Within DFT (PBEsol), the (100) surface of MgCdZnO3 (Imm2) (5.0 Å film) is found to have a mean distance to the nearest neighbour of 1.953 Å, a distance between the film's outermost nuclei of 3.479 Å and a shortest distance between two atoms of 1.876 Å.
Within DFT-LDA, the AuSe(010) surface (C2/m, #12) (5.6 Å thin film) is found to have a mean distance to the nearest neighbour of 2.454 Å, a distance between the film's outermost nuclei of 4.110 Å and a shortest distance between two atoms of 2.401 Å.
the Au₂Sc(100) surface (I4/mmm, #139) (8.8 Å thin film) was studied in DFT (PBEsol), where its mean distance to the nearest neighbour equals 2.788 Å, its distance between the film's outermost nuclei equals 6.925 Å and its shortest distance between two atoms equals 2.759 Å.
the Zr₂HfN₃(101̄0) surface (P3̄m1, #164) (8.3 Å thin film) was studied in DFT (PBEsol), where its mean distance to the nearest neighbour equals 2.140 Å, its distance between the film's outermost nuclei equals 7.032 Å and its shortest distance between two atoms equals 2.021 Å.
the Ag₃Pd(112̄0) surface (P6̄m2, #187) (8.5 Å thin film) was studied in DFT (PBEsol), where its mean distance to the nearest neighbour equals 2.731 Å, its distance between the film's outermost nuclei equals 6.966 Å and its shortest distance between two atoms equals 2.641 Å.
Within rev-vdW-DF2, a nanosheet of α-GeSe (layer count 4) is found to have a mean distance to the nearest neighbour of 2.570 Å, a height between the outermost atoms of 19.15 Å and a mean spacing of the layers of 5.517 Å.
The (11-20) surface of CoNiSi4 (R-3m) (7.5 Å film) was studied in DFT (PBEsol), where its mean distance to the nearest neighbour equals 2.299 Å, its distance between the film's outermost nuclei equals 5.766 Å and its shortest distance between two atoms equals 2.273 Å.
Within DFT (PBEsol), the (010) surface of BAlN2 (Pmn21) (15.1 Å film) is found to have a mean distance to the nearest neighbour of 1.637 Å, a distance between the film's outermost nuclei of 14.14 Å and a shortest distance between two atoms of 1.535 Å.
Within DFT (PBEsol), a (001)-oriented film of TiSi₂ (about 8 Å thick, with zirconium in place of the outermost titanium) is found to have a mean distance to the nearest neighbour of 2.549 Å, a height between the outermost atoms of 6.854 Å and a distance from a replaced site to the nearest atom of the rest of the film of 2.722 Å.
Within DFT (PBE), the ε-Ti₂N(100) surface (5.0 Å thin film) is found to have a mean distance to the nearest neighbour of 2.021 Å, a distance between the film's outermost nuclei of 3.742 Å and a shortest distance between two atoms of 1.978 Å.
Within DFT (PBE), the SnMgN₂(112̄0) surface (P3m1, #156) (6.9 Å thin film) is found to have a mean distance to the nearest neighbour of 2.025 Å, a distance between the film's outermost nuclei of 5.282 Å and a shortest distance between two atoms of 1.960 Å.
Within DFT (PBEsol), the (100) surface of Al3PAs2 (I-4m2) (7.9 Å film) is found to have a mean distance to the nearest neighbour of 2.394 Å, a distance between the film's outermost nuclei of 6.496 Å and a shortest distance between two atoms of 2.340 Å.
the cubic PdSe₂(001) surface (9.4 Å thin film) was studied in DFT (PBE), where its mean distance to the nearest neighbour equals 2.474 Å, its distance between the film's outermost nuclei equals 7.878 Å and its shortest distance between two atoms equals 2.401 Å.
Within PBE+D3(BJ), a nanosheet of 3R-Ta₂CS₂ (layer count 2) is found to have a mean distance to the nearest neighbour of 2.328 Å, a height between the outermost atoms of 14.01 Å and a mean spacing of the layers of 8.388 Å.
the SnSiO₄(110) surface (C222₁, #20) (15.4 Å thin film) was studied in r2SCAN meta-GGA, where its mean distance to the nearest neighbour equals 1.681 Å, its distance between the film's outermost nuclei equals 13.21 Å and its shortest distance between two atoms equals 1.592 Å.
the Au(001) surface (4.1 Å thin film) was studied in DFT (PBEsol), where its mean distance to the nearest neighbour equals 2.843 Å, its distance between the film's outermost nuclei equals 1.980 Å and its shortest distance between two atoms equals 2.843 Å.